DFT results

| Formula | Case | Theory | Remark | Result |
|---|---|---|---|---|
| indium gallium oxide (amorphous, 1 In per 2 Ga) | In atom (bonded to 6 O; 3.87 Å from the defect) at an O vacancy (charge +2; the missing O was bonded to 3 In and 1 Ga; nearest metals Ga at 2.3 Å, In at 2.3 Å, In at 2.4 Å, In at 2.7 Å and Ga at 2.9 Å) | r2SCAN meta-GGA | not checked against measurements; a learned potential made the glass; without the cell's charged background, about 0.2 eV higher per unit of positive charge; with the core hole its sign may differ | initial-state In 1s binding-energy shift (relative to its element's mean in the defect-free film) 0.33 eV; initial-state In 1s binding-energy shift (relative to the same atom without the defect) 0.14 eV |
| indium zinc oxide (amorphous, 5 In per 1 Zn) | In atom (bonded to 5 O; to 6 O without the defect; 3.64 Å from the defect) at interstitial H (charge -1; as a hydroxyl; nearest metals In at 2.6 Å, In at 2.7 Å, In at 2.7 Å, In at 3.0 Å and In at 3.1 Å) | r2SCAN meta-GGA | not checked against measurements; a learned potential made the glass; it may ionize in a larger cell; metals trap two of the electrons, and in HSE06 such forms are almost never as stable as charge +1; includes a lasting rearrangement of the glass; without the cell's charged background, about 0.2 eV higher per unit of positive charge; with the core hole its sign may differ | initial-state In 1s binding-energy shift (relative to its element's mean in the defect-free film) 0.42 eV; initial-state In 1s binding-energy shift (relative to the same atom without the defect) 0.31 eV |
| amorphous 2:3:1 indium-gallium-zinc oxide | In atom (neighbours O at 2.09, 2.09, 2.11, 2.15, 2.23 and 2.61 Å; nearest metal Ga at 3.23 Å), quenched sample no. 7, free of defects | r2SCAN meta-GGA | not checked against measurements; a learned potential made the glass | initial-state In 1s binding-energy shift (relative to its element's mean in the defect-free film) -0.26 eV |
| indium gallium oxide (amorphous, 2 In per 1 Ga) | In atom (bonded to 6 O; 3.89 Å from the defect) at an O vacancy (charge 0; the missing O was bonded to 4 In; nearest metals In at 1.6 Å, In at 2.2 Å, In at 2.2 Å, In at 2.6 Å and In at 3.6 Å) | r2SCAN meta-GGA | not checked against measurements; a learned potential made the glass; with the core hole its sign may differ | initial-state In 1s binding-energy shift (relative to its element's mean in the defect-free film) 0.00 eV; initial-state In 1s binding-energy shift (relative to the same atom without the defect) 0.20 eV |
| amorphous In-Ga oxide (In:Ga = 1:1) | In atom (bonded to 5 O; 3.93 Å from the defect) at an O vacancy with one H 4.3 Å away (charge -1; as H on metal; the missing O was bonded to 1 In and 2 Ga; the metals nearest to the vacant site are Ga at 1.6 Å, Ga at 1.7 Å, In at 1.8 Å, Ga at 2.7 Å and Ga at 4.2 Å) | r2SCAN meta-GGA | not checked against measurements; a learned potential made the glass; metals trap two of the electrons, and in HSE06 such forms are almost never as stable as charge +1; without the cell's charged background, about 0.2 eV higher per unit of positive charge; with the core hole its sign may differ | initial-state In 1s binding-energy shift (relative to its element's mean in the defect-free film) 0.02 eV; initial-state In 1s binding-energy shift (relative to the same atom without the defect) 0.02 eV |
| amorphous 1:4:1 indium-gallium-zinc oxide | In atom (bonded to 4 O and 1 H; to 5 O without the defect; 1.92 Å from the defect) at interstitial H (charge -1; as H on metal; nearest metals Ga at 1.8 Å, In at 1.9 Å, Ga at 2.8 Å, Ga at 3.0 Å and Zn at 3.2 Å) | r2SCAN meta-GGA | not checked against measurements; a learned potential made the glass; usually not the lowest form at this charge; without the cell's charged background, about 0.2 eV higher per unit of positive charge; with the core hole its sign may differ | initial-state In 1s binding-energy shift (relative to its element's mean in the defect-free film) -0.36 eV; initial-state In 1s binding-energy shift (relative to the same atom without the defect) 0.00 eV |
| amorphous 10:1:1 indium-gallium-zinc oxide | In atom (bonded to 6 O; 3.59 Å from the defect) at an O vacancy holding two H (charge 0; as two H on metals; the missing O was bonded to 2 In and 1 Ga; nearest metals In at 1.8 Å, In at 2.1 Å, Ga at 2.9 Å, In at 3.2 Å and In at 3.5 Å) | r2SCAN meta-GGA | not checked against measurements; a learned potential made the glass; with the core hole its sign may differ | initial-state In 1s binding-energy shift (relative to its element's mean in the defect-free film) 0.21 eV; initial-state In 1s binding-energy shift (relative to the same atom without the defect) 0.04 eV |
| indium gallium oxide (amorphous, 3 In per 1 Ga) | In atom (bonded to 6 O; 3.91 Å from the defect) at interstitial H (charge -1; as H on metal; nearest metals In at 1.8 Å, In at 2.3 Å, Ga at 2.4 Å, Ga at 2.6 Å and Ga at 2.9 Å) | r2SCAN meta-GGA | not checked against measurements; a learned potential made the glass; it may ionize in a larger cell; usually not the lowest form at this charge; without the cell's charged background, about 0.2 eV higher per unit of positive charge; with the core hole its sign may differ | initial-state In 1s binding-energy shift (relative to its element's mean in the defect-free film) -0.22 eV; initial-state In 1s binding-energy shift (relative to the same atom without the defect) -0.10 eV |
| indium gallium oxide (amorphous, 1 In per 5 Ga) | In atom (neighbours O at 2.07, 2.10, 2.16, 2.17, 2.19 and 2.33 Å; nearest metal Ga at 3.11 Å), quenched sample no. 4, free of defects | r2SCAN meta-GGA | not checked against measurements; a learned potential made the glass | initial-state In 1s binding-energy shift (relative to its element's mean in the defect-free film) -0.31 eV |
| amorphous 1:2:1 indium-gallium-zinc oxide | In atom (bonded to 6 O; 2.63 Å from the defect) at an O vacancy with one H 3.5 Å away (charge -1; as H on metal; the missing O was bonded to 1 In and 2 Ga; the metals nearest to the vacant site are In at 1.5 Å, Ga at 1.7 Å, In at 2.6 Å, Ga at 2.9 Å and Ga at 3.2 Å) | r2SCAN meta-GGA | not checked against measurements; a learned potential made the glass; metals trap two of the electrons, and in HSE06 such forms are almost never as stable as charge +1; without the cell's charged background, about 0.2 eV higher per unit of positive charge; with the core hole its sign may differ | initial-state In 1s binding-energy shift (relative to its element's mean in the defect-free film) 0.51 eV; initial-state In 1s binding-energy shift (relative to the same atom without the defect) 0.16 eV |
| amorphous In2O3 | In atom (bonded to 6 O; 2.72 Å from the defect) at interstitial H (charge -1; as a hydroxyl; nearest metals In at 2.5 Å, In at 2.7 Å, In at 2.9 Å, In at 2.9 Å and In at 3.1 Å) | r2SCAN meta-GGA | not checked against measurements; a learned potential made the glass; the structure isn't a minimum in HSE06; it may ionize in a larger cell; metals trap two of the electrons, and in HSE06 such forms are almost never as stable as charge +1; without the cell's charged background, about 0.2 eV higher per unit of positive charge; with the core hole its sign may differ | initial-state In 1s binding-energy shift (relative to its element's mean in the defect-free film) 0.21 eV; initial-state In 1s binding-energy shift (relative to the same atom without the defect) 0.10 eV |
| amorphous 3:2:1 indium-gallium-zinc oxide | In atom (bonded to 7 O; to 6 O without the defect; 3.46 Å from the defect) at an O vacancy (charge +2; the missing O was bonded to 1 In, 1 Ga and 1 Zn; nearest metals In at 2.2 Å, Ga at 2.5 Å, Zn at 2.7 Å, Zn at 2.7 Å and In at 3.5 Å) | r2SCAN meta-GGA | not checked against measurements; a learned potential made the glass; without the cell's charged background, about 0.2 eV higher per unit of positive charge; with the core hole its sign may differ | initial-state In 1s binding-energy shift (relative to its element's mean in the defect-free film) 0.36 eV; initial-state In 1s binding-energy shift (relative to the same atom without the defect) -0.01 eV |
| amorphous 5:1:3 indium-gallium-zinc oxide | In atom (bonded to 5 O; to 6 O without the defect; 2.74 Å from the defect) at an O vacancy (charge +2; the missing O was bonded to 2 In and 2 Zn; nearest metals Zn at 2.4 Å, In at 2.6 Å, Zn at 2.6 Å, In at 2.7 Å and In at 3.3 Å) | r2SCAN meta-GGA | not checked against measurements; a learned potential made the glass; includes a lasting rearrangement of the glass; without the cell's charged background, about 0.2 eV higher per unit of positive charge; with the core hole its sign may differ | initial-state In 1s binding-energy shift (relative to its element's mean in the defect-free film) 0.03 eV; initial-state In 1s binding-energy shift (relative to the same atom without the defect) 0.10 eV |
| amorphous In-Ga-Zn oxide (In:Ga:Zn = 1:1:4) | In atom (bonded to 5 O; 3.36 Å from the defect) at an O vacancy with one H 4.2 Å away (charge -1; as H on metal; the missing O was bonded to 1 In and 3 Zn; the metals nearest to the vacant site are Ga at 1.5 Å, In at 1.8 Å, Zn at 2.5 Å, Zn at 2.6 Å and Zn at 3.3 Å) | r2SCAN meta-GGA | not checked against measurements; a learned potential made the glass; metals trap two of the electrons, and in HSE06 such forms are almost never as stable as charge +1; without the cell's charged background, about 0.2 eV higher per unit of positive charge; with the core hole its sign may differ | initial-state In 1s binding-energy shift (relative to its element's mean in the defect-free film) 0.39 eV; initial-state In 1s binding-energy shift (relative to the same atom without the defect) 0.11 eV |
| amorphous 4:1:1 indium-gallium-zinc oxide | In atom (bonded to 6 O; 3.82 Å from the defect) at interstitial H (charge +1; as a hydroxyl; nearest metals Ga at 2.6 Å, In at 2.6 Å, In at 2.8 Å, In at 3.0 Å and In at 3.3 Å) | r2SCAN meta-GGA | not checked against measurements; a learned potential made the glass; the structure isn't a minimum in HSE06; includes a lasting rearrangement of the glass; without the cell's charged background, about 0.2 eV higher per unit of positive charge; with the core hole its sign may differ | initial-state In 1s binding-energy shift (relative to its element's mean in the defect-free film) -0.04 eV; initial-state In 1s binding-energy shift (relative to the same atom without the defect) 0.04 eV |
| amorphous 2:1:3 indium-gallium-zinc oxide | In atom (bonded to 5 O; 3.29 Å from the defect) at interstitial H (charge +1; as a hydroxyl; nearest metals Zn at 2.2 Å, Zn at 2.4 Å, Zn at 2.4 Å, Zn at 2.5 Å and Zn at 3.2 Å) | r2SCAN meta-GGA | not checked against measurements; a learned potential made the glass; includes a lasting rearrangement of the glass; without the cell's charged background, about 0.2 eV higher per unit of positive charge; with the core hole its sign may differ | initial-state In 1s binding-energy shift (relative to its element's mean in the defect-free film) 0.07 eV; initial-state In 1s binding-energy shift (relative to the same atom without the defect) -0.01 eV |
| amorphous 3:1:1 indium-gallium-zinc oxide | In atom (bonded to 4 O and 1 H; to 5 O without the defect; 2.20 Å from the defect) at an O vacancy holding one H (charge -1; as H on metal; the missing O was bonded to 2 In and 2 Zn; nearest metals Zn at 1.7 Å, In at 2.2 Å, Zn at 2.3 Å, In at 2.6 Å and Zn at 3.7 Å) | r2SCAN meta-GGA | not checked against measurements; a learned potential made the glass; it may ionize in a larger cell; metals trap two of the electrons, and in HSE06 such forms are almost never as stable as charge +1; without the cell's charged background, about 0.2 eV higher per unit of positive charge; with the core hole its sign may differ | initial-state In 1s binding-energy shift (relative to its element's mean in the defect-free film) 0.19 eV; initial-state In 1s binding-energy shift (relative to the same atom without the defect) 0.03 eV |
| low-density a-InGaZnO4 model with ρ = 4.75 g·cm⁻³ | In atom (bonded to 6 O; to 5 O without the defect; 2.99 Å from the defect) at interstitial H (charge -1; as a hydroxyl; nearest metals Zn at 2.6 Å, Zn at 2.7 Å, In at 3.0 Å, Ga at 3.5 Å and In at 3.8 Å) | r2SCAN meta-GGA | not checked against measurements; a learned potential made the glass; the structure isn't a minimum in HSE06; metals trap two of the electrons, and in HSE06 such forms are almost never as stable as charge +1; includes a lasting rearrangement of the glass; without the cell's charged background, about 0.2 eV higher per unit of positive charge; with the core hole its sign may differ | initial-state In 1s binding-energy shift (relative to its element's mean in the defect-free film) 0.08 eV; initial-state In 1s binding-energy shift (relative to the same atom without the defect) 0.04 eV |
| amorphous In-Zn oxide (In:Zn = 1:1) | In atom (bonded to 5 O; 3.76 Å from the defect) at an O vacancy (charge 0; the missing O was bonded to 1 In and 3 Zn; nearest metals In at 1.5 Å, Zn at 1.9 Å, Zn at 2.2 Å, Zn at 2.9 Å and Zn at 3.3 Å) | r2SCAN meta-GGA | not checked against measurements; a learned potential made the glass; with the core hole its sign may differ | initial-state In 1s binding-energy shift (relative to its element's mean in the defect-free film) -0.26 eV; initial-state In 1s binding-energy shift (relative to the same atom without the defect) -0.25 eV |
| indium zinc oxide (amorphous, 2 In per 1 Zn) | In atom (bonded to 4 O; 3.48 Å from the defect) at an O vacancy holding two H (charge +2; as one H on metal and a hydroxyl; the missing O was bonded to 4 In; nearest metals In at 1.9 Å, In at 2.4 Å, In at 2.5 Å, In at 2.9 Å and Zn at 3.5 Å) | r2SCAN meta-GGA | not checked against measurements; a learned potential made the glass; without the cell's charged background, about 0.2 eV higher per unit of positive charge; with the core hole its sign may differ | initial-state In 1s binding-energy shift (relative to its element's mean in the defect-free film) 0.59 eV; initial-state In 1s binding-energy shift (relative to the same atom without the defect) 0.20 eV |
| amorphous 1:1:2 indium-gallium-zinc oxide | In atom (bonded to 6 O; 2.44 Å from the defect) at an O vacancy (charge +2; the missing O was bonded to 4 In; nearest metals In at 2.3 Å, In at 2.4 Å, In at 2.4 Å, Zn at 2.8 Å and In at 3.3 Å) | r2SCAN meta-GGA | not checked against measurements; a learned potential made the glass; includes a lasting rearrangement of the glass; without the cell's charged background, about 0.2 eV higher per unit of positive charge; with the core hole its sign may differ | initial-state In 1s binding-energy shift (relative to its element's mean in the defect-free film) 0.19 eV; initial-state In 1s binding-energy shift (relative to the same atom without the defect) -0.11 eV |
| amorphous 3:1:2 indium-gallium-zinc oxide | In atom (with a share of the trapped electrons; neighbours O at 2.13, 2.17, 2.23 and 2.39 Å; nearest metal Zn at 3.05 Å; 1.87 Å from the defect) at an O vacancy (charge 0; the missing O was bonded to 3 In; nearest metals In at 1.9 Å, In at 1.9 Å, In at 2.3 Å, Zn at 3.5 Å and Zn at 3.5 Å) | r2SCAN meta-GGA | not checked against measurements; a learned potential made the glass; with the core hole its sign may differ | initial-state In 1s binding-energy shift (relative to its element's mean in the defect-free film) 0.54 eV; initial-state In 1s binding-energy shift (relative to the same atom without the defect) 0.40 eV |
| amorphous 4:2:3 indium-gallium-zinc oxide | In atom (bonded to 5 O; 2.83 Å from the defect) at interstitial H (charge -1; as a hydroxyl; nearest metals Zn at 2.4 Å, In at 2.7 Å, In at 2.8 Å, In at 2.8 Å and Ga at 3.4 Å) | r2SCAN meta-GGA | not checked against measurements; a learned potential made the glass; it may ionize in a larger cell; metals trap two of the electrons, and in HSE06 such forms are almost never as stable as charge +1; includes a lasting rearrangement of the glass; without the cell's charged background, about 0.2 eV higher per unit of positive charge; with the core hole its sign may differ | initial-state In 1s binding-energy shift (relative to its element's mean in the defect-free film) 0.32 eV; initial-state In 1s binding-energy shift (relative to the same atom without the defect) 0.07 eV |
| amorphous 2:1:2 indium-gallium-zinc oxide | In atom (bonded to 5 O; to 6 O without the defect; 2.12 Å from the defect) at an O vacancy with one H 2.1 Å away (charge -1; as H on metal; the missing O was bonded to 3 In and 1 Zn; the metals nearest to the vacant site are Zn at 1.7 Å, In at 1.7 Å, In at 2.1 Å, In at 2.6 Å and Zn at 3.6 Å) | r2SCAN meta-GGA | not checked against measurements; a learned potential made the glass; it may ionize in a larger cell; metals trap two of the electrons, and in HSE06 such forms are almost never as stable as charge +1; without the cell's charged background, about 0.2 eV higher per unit of positive charge; with the core hole its sign may differ | initial-state In 1s binding-energy shift (relative to its element's mean in the defect-free film) -0.03 eV; initial-state In 1s binding-energy shift (relative to the same atom without the defect) 0.28 eV |
| indium zinc oxide (amorphous, 1 In per 3 Zn) | In atom (bonded to 6 O; 2.93 Å from the defect) at interstitial H (charge -1; as H on metal; nearest metals Zn at 1.6 Å, Zn at 1.7 Å, Zn at 2.7 Å, In at 2.9 Å and Zn at 3.2 Å) | r2SCAN meta-GGA | not checked against measurements; a learned potential made the glass; usually not the lowest form at this charge; includes a lasting rearrangement of the glass; without the cell's charged background, about 0.2 eV higher per unit of positive charge; with the core hole its sign may differ | initial-state In 1s binding-energy shift (relative to its element's mean in the defect-free film) -0.27 eV; initial-state In 1s binding-energy shift (relative to the same atom without the defect) 0.11 eV |
| indium zinc oxide (amorphous, 1 In per 2 Zn) | In atom (bonded to 6 O; 3.96 Å from the defect) at an O vacancy holding one H (charge +1; as H on metal; the missing O was bonded to 2 In and 2 Zn; nearest metals Zn at 1.9 Å, In at 2.3 Å, Zn at 2.6 Å, In at 2.7 Å and Zn at 3.1 Å) | r2SCAN meta-GGA | not checked against measurements; a learned potential made the glass; without the cell's charged background, about 0.2 eV higher per unit of positive charge; with the core hole its sign may differ | initial-state In 1s binding-energy shift (relative to its element's mean in the defect-free film) 0.03 eV; initial-state In 1s binding-energy shift (relative to the same atom without the defect) 0.06 eV |